chalcopyrite ZnSiSb<sub>2</sub> | GLLB-SC | directionally averaged hole effective mass (harmonic mean): 0.115 m_0
CsLiSnBr<sub>4</sub>Cl<sub>2</sub> in No. 5 | PBEsol+D3(BJ) (remark: doubtful) | directionally averaged hole effective mass (harmonic mean): 3.091 m_0
Ba<sub>2</sub>SrIn<sub>3</sub>Sn<sub>3</sub>H<sub>3</sub> in No. 146 | PBEsol | directionally averaged hole effective mass (harmonic mean): 0.086 m_0 | G<sub>VRH</sub>: 27.61 GPa | modulus of elasticity (Hill average): 66.79 GPa | ω<sub>max</sub>(Γ) of the simulation cell: 1064 cm⁻¹ | mixing enthalpy with respect to P3m1 BaInSnH and P3m1 SrInSnH: -0.141 meV atom⁻¹ | polycrystalline Poisson's ratio ν (Hill average): 0.209
AlBNAs in No. 38 | r2SCAN+D3(BJ) (remark: doubtful) | directionally averaged hole effective mass (harmonic mean): 0.360 m_0
HgZn3S3Se in R3m | SOGGA | directionally averaged hole effective mass (harmonic mean): 0.275 m_0
Rb<sub>2</sub>AuF in No. 166 | TPSS | directionally averaged hole effective mass (harmonic mean): 1.976 m_0
InGeBiS in No. 156 | rev-vdW-DF2 (remark: doubtful: the gap is so narrow that the bands may be inverted) | directionally averaged hole effective mass (harmonic mean): 0.203 m_0
Ga<sub>4</sub>P<sub>2</sub>AsSb in No. 111 | r2SCAN | directionally averaged hole effective mass (harmonic mean): 0.139 m_0 | G<sub>VRH</sub>: 47.05 GPa | modulus of elasticity (Hill average): 116.3 GPa | C11: 118.5 GPa | C12: 50.82 GPa
LiFe2IO6 in R3 | r2SCAN+rVV10 | directionally averaged hole effective mass (harmonic mean): 1.374 m_0 | maximum spin magnetic moment on a single atom: 3.900 μB
K<sub>4</sub>Pd<sub>2</sub>SO<sub>5</sub> in No. 8 | BLYP (remark: doubtful) | directionally averaged hole effective mass (harmonic mean): 1.952 m_0
In2GaPAs2 in I-4m2 | r2SCAN | directionally averaged hole effective mass (harmonic mean): 0.093 m_0
BaPbHf<sub>2</sub>O<sub>6</sub> in No. 44 | r2SCAN | directionally averaged hole effective mass (harmonic mean): 1.195 m_0
MgCdZn<sub>2</sub>Te<sub>4</sub> in No. 156 | PBEsol | directionally averaged hole effective mass (harmonic mean): 0.255 m_0 | G<sub>VRH</sub>: 16.43 GPa | modulus of elasticity (Hill average): 43.73 GPa | C11: 65.39 GPa | C12: 32.79 GPa
BaSrPb<sub>2</sub>O<sub>6</sub> in No. 44 | PBEsol+D3(BJ) (remark: doubtful) | directionally averaged hole effective mass (harmonic mean): 2.134 m_0
Sr<sub>2</sub>Ca<sub>4</sub>TeS<sub>5</sub> in No. 5 | r2SCAN | directionally averaged hole effective mass (harmonic mean): 0.572 m_0 | ω<sub>max</sub>(Γ) of the simulation cell: 255.1 cm⁻¹
Ba<sub>2</sub>CaBi<sub>2</sub> in No. 164 | HISS | directionally averaged hole effective mass (harmonic mean): 0.222 m_0 | mixing enthalpy with respect to P-3m1 Ba<sub>3</sub>Bi<sub>2</sub> and P-3m1 Ca<sub>3</sub>Bi<sub>2</sub>: 68.51 meV atom⁻¹
Ba3SrTa2Se9 in P-3m1 | vdW-DF (remark: doubtful: the gap is so narrow that the bands may be inverted) | directionally averaged hole effective mass (harmonic mean): 0.685 m_0
SrCaPbSnO6 in Pc | HSE06 (remark: doubtful) | directionally averaged hole effective mass (harmonic mean): 1.091 m_0
LaPdAs in No. 216 | SCAN+rVV10 | directionally averaged hole effective mass (harmonic mean): 0.161 m_0
Mg2TaN3 in C2/m | optB86b-vdW | directionally averaged hole effective mass (harmonic mean): 0.513 m_0
Cs<sub>2</sub>SrCaBr<sub>6</sub> in No. 225 | r2SCAN (remark: doubtful) | directionally averaged hole effective mass (harmonic mean): 1.552 m_0
BaSr<sub>2</sub>Bi<sub>2</sub> in No. 164 | PBEsol | directionally averaged hole effective mass (harmonic mean): 0.149 m_0 | G<sub>VRH</sub>: 12.73 GPa | modulus of elasticity (Hill average): 32.84 GPa | C11: 51.71 GPa | C12: 20.79 GPa
CaCd<sub>2</sub>C<sub>3</sub>N<sub>6</sub> in No. 12 | r2SCAN | directionally averaged hole effective mass (harmonic mean): 1.370 m_0 | G<sub>VRH</sub>: 21.30 GPa | modulus of elasticity (Hill average): 59.22 GPa | ω<sub>max</sub>(Γ) of the simulation cell: 2090 cm⁻¹ | mixing enthalpy with respect to R-3m CdCN<sub>2</sub> and R-3m CaCN<sub>2</sub>: -0.037 meV atom⁻¹ | polycrystalline Poisson's ratio ν (Hill average): 0.390
AgAuInAlS<sub>2</sub>Se<sub>2</sub> in No. 5 | PBEsol+D3 (remark: doubtful) | directionally averaged hole effective mass (harmonic mean): 1.058 m_0